First-principles data

DFT-PBE predicts that GeSiO4 [C2] (C2 order with 38% unlike pairs) has an energy relative to the C2 order with 75% unlike pairs of -8.504 meV/atom.